Computed values

According to DFT (r2SCAN), La2InSi2 in Pbam has a formation energy of -0.77 eV/atom.
At the DFT (r2SCAN) level, LiInMo4S8 in F-43m shows a formation energy of -0.93 eV/atom.
At the r2SCAN+rVV10 level, Ba1 Mg5 P4 in P21/m shows a formation energy of -0.91 eV/atom.
At the DFT (r2SCAN) level, Co1 La6 Si3 in C2/m shows a formation energy of -0.50 eV/atom.
According to DFT (r2SCAN), Cl1 Cu1 Ge1 Te1 in P3m1 has a formation energy of -0.29 eV/atom.
According to r2SCAN+D4, orthorhombic silver sulfate has a formation energy of -1.01 eV/atom. As measured, it has a formation enthalpy of -170.5 kcal/mol (298 K).
According to r2SCAN+rVV10, PdReCl6 in P-31c has a formation energy of -0.83 eV/atom.
According to r2SCAN+rVV10, Cl4 K1 Li2 Rb1 in I-4 has a formation energy of -2.16 eV/atom.